Simulation summary

Calculations on the CrTi2Zr2N5 (010) surface (space group Immm) (film thickness 8.7 Å) with DFT-PBEsol yield a calculated E_gap of 0.00 eV.
Calculations on the (110) surface of B2 AlNi (space group Pm-3m) (4.1 Å film) with DFT-PBE yield a ⟨d_NN⟩ of 2.483 Å, a geometric slab thickness excluding atomic radii of 2.131 Å and a minimum atomic pair distance r_min of 2.483 Å.
With PBE+D3, we obtain for neutral interstitial O (O_{i}) in In4ZnCdO8 (space group F-43m) (vs. pure elements, 28 atoms/cell) (remark: doubtful: it includes the strain energy of another functional's geometry) an energy of formation of 1.76 eV.
With HSE06@PBE, we obtain for Ag2S (space group Cmcm) a calculated minimum direct energy gap of 1.569 eV. When Ag2S (P21/c) is measured, the band gap is 1.0 eV (300 K).
With DFT-PBE, we obtain for Pd2GeSi (space group Pmn21) a DOS near E_F (about ±0.2 eV) of 0.252 states/eV per atom.
Calculations on a thin (100)-oriented layer of CuAu2Pt3 (roughly 9 angstroms thick, using the ordered phase's crystallographic axes, outermost gold atoms replaced by indium) with revPBE (remark: doubtful) yield a DOS near E_F (about ±0.2 eV) of 0.593 states/eV per atom.
Calculations on In4Ni (space group Ccce) with DFT-PBE (remark: doubtful: it includes the strain energy of another functional's geometry) yield a formation enthalpy of 0.02 eV per atom.
Calculations on a neutral C vacancy in Nb3CN2 (space group R32) (24-atom cell) with DFT (LDA) yield a mean radial shift ⟨Δr⟩ of the defect's first neighbours (negative if inward) of 0.016 Å and a largest displacement of a host atom of 0.022 Å.
With PBEsol+D3(BJ), we obtain for the ordered In0.75Ga0.25N (010) surface (space group Cm) (film thickness 7.0 Å) (remark: doubtful: it includes the strain energy of another functional's geometry) a γ_surf of 1.71 J m⁻².
Calculations on C at the N position (CN) in zinc blende GaN (space group F-43m) (site fraction 1/16) with DFT-PBE yield a calculated largest gap near E_F of 1.639 eV and a calculated ε(lowest unoccupied) − ε(highest occupied) of 0.000 eV. Experiment gives undoped GaN (cubic, F-43m) a band gap of 3.3 eV.
With DFT-PBE, we obtain for the perovskite LuLaO3 (001) surface (film thickness 5.8 Å) a CBM depth below vacuum of 2.23 eV.
Calculations on full-Heusler AlFe2Nb (space group Fm-3m) with DFT-r2SCAN (remark: doubtful: it includes the strain energy of another functional's geometry) yield a formation enthalpy of -0.24 eV per atom.